Calculated properties

[r2SCAN+rVV10] free-standing (110) slab of monoclinic (P21/c) ZrO2 with 8 cation layers, at -1.5% biaxial strain, bare (remark: not checked against measurements): in-plane stress along the cell's 5.21 Å edge (of the equally strained bulk crystal, positive if tensile) = -3.37 GPa, in-plane stress perpendicular to the cell's 5.21 Å edge (of the equally strained bulk crystal, positive if tensile) = -6.42 GPa, in-plane shear stress magnitude along the cell's 5.21 Å edge (of the equally strained bulk crystal) = 0.30 GPa, surface stress along the cell's 5.21 Å edge (positive if tensile) = -3.77 N/m, surface stress perpendicular to the cell's 5.21 Å edge (positive if tensile) = 1.35 N/m, magnitude of the shear surface stress along the cell's 5.21 Å edge = 0.44 N/m
[r2SCAN+rVV10] t-Hf0.5Zr0.5O2 (110) slab in vacuum (P42/nmc, 6 cation layers), indexed on a 3.6 × 3.6 × 5.2 Å cell, Hf and Zr in alternate planes, at +3% biaxial strain, bare, held to its symmetry (remark: not checked against measurements): in-plane stress along the cell's 5.21 Å edge (of the equally strained bulk crystal, positive if tensile) = 13.42 GPa, in-plane stress perpendicular to the cell's 5.21 Å edge (of the equally strained bulk crystal, positive if tensile) = 8.61 GPa, in-plane shear stress magnitude along the cell's 5.21 Å edge (of the equally strained bulk crystal) = 0.00 GPa